DFT results

rev-vdW-DF2 predicts that the NiSi(010) surface step CH3C(CH2)NCH(ad) → CH2C(CH2)NCH(ad) + H(ad) (Ni/Si-terminated, cell edges b < a < c) has a C-H distance in the transition state (breaking bond) of 1.74 Å, a magnitude of the transition state's imaginary frequency (rigid slab) of 757 cm-1, a net Bader charge on the adsorbate in the transition state of -2.05 e and a zero-point correction to the forward barrier of -0.18 eV. rev-vdW-DF2 gives CH3CH2I* → CH2CH2I* + H* on Ru(0001) precovered with 4.9 C2H5/nm² (1.02 nm² cell) (remark: the layer has a lower arrangement that the search missed; the barrier may be too high, as the path starts above the reactants' lowest state; the search may have missed a lower arrangement of the layer) a C-H distance in the transition state (breaking bond) of 1.56 Å, a magnitude of the transition state's imaginary frequency (rigid slab) of 951 cm-1, a net Bader charge on the adsorbate in the transition state of -0.16 e and a zero-point correction to the forward barrier of -0.16 eV. rev-vdW-DF2 predicts that H elimination from the amidinate complex Ir(Me-amd)(CO)2* to Ir(CH3NC(CH3)NCH2)(CO)2* + H* on the CH3-covered (6.2 per nm²) (111) face of iridium (1.61 nm² cell, Me-amd: N,N'-dimethylacetamidinate) has a C-H distance in the transition state (breaking bond) of 1.99 Å, a magnitude of the transition state's imaginary frequency (rigid slab) of 55 cm-1, a net Bader charge on the adsorbate in the transition state of -0.07 e and a zero-point correction to the forward barrier of -0.18 eV. rev-vdW-DF2 gives the conversion of adsorbed 1,3-cyclohexadiene into cyclo[CH2CHCHCHCHCH]* and H* on Rh(111) precovered with 7.9 CO/nm² (1.01 nm² cell, chd: 1,3-cyclohexadiene) a C-H distance in the transition state (breaking bond) of 1.20 Å, a magnitude of the transition state's imaginary frequency (rigid slab) of 65 cm-1, a net Bader charge on the adsorbate in the transition state of 0.24 e and a zero-point correction to the forward barrier of -0.08 eV. rev-vdW-DF2 gives the reaction Ru(C6H6)(chd)* → Ru(cyclo[CH2CHCHCHCHCH])(C6H6)* + H* on Al-terminated RuAl(100) precovered with 4.3 C2H5 per nm² (1.61 nm² cell, chd: 1,3-cyclohexadiene) a C-H distance in the transition state (breaking bond) of 2.00 Å, a magnitude of the transition state's imaginary frequency (rigid slab) of 272 cm-1, a net Bader charge on the adsorbate in the transition state of -0.08 e and a zero-point correction to the forward barrier of -0.13 eV. rev-vdW-DF2 predicts that the reaction (Cp)* → cyclo[CCHCHCHCH]* + H* on Mo/Si-terminated tetragonal MoSi2(110) has a C-H distance in the transition state (breaking bond) of 1.75 Å, a magnitude of the transition state's imaginary frequency (rigid slab) of 830 cm-1, a net Bader charge on the adsorbate in the transition state of -1.40 e and a zero-point correction to the forward barrier of -0.22 eV. rev-vdW-DF2 predicts that the reaction Zr(Cp)* → Zr(cyclo[CCHCHCHCH])* + H* on Al-terminated D023-ZrAl3(110) has a C-H distance in the transition state (breaking bond) of 1.61 Å, a magnitude of the transition state's imaginary frequency (rigid slab) of 1204 cm-1, a net Bader charge on the adsorbate in the transition state of -0.42 e and a zero-point correction to the forward barrier of -0.20 eV. rev-vdW-DF2 gives the reaction Ni(dmap)2* → Ni(CH3N(CH3)CH2C(CH3)O)(dmap)* + H* on Al/Ni-terminated NiAl(110) precovered with 4.9 Al(CH3) per nm² (1.64 nm² cell, dmap: 1-dimethylamino-2-propoxide) (remark: the barrier may be too high, as the path starts above the reactants' lowest state) a C-H distance in the transition state (breaking bond) of 2.05 Å, a magnitude of the transition state's imaginary frequency (rigid slab) of 129 cm-1, a net Bader charge on the adsorbate in the transition state of 0.24 e and a zero-point correction to the forward barrier of -0.20 eV.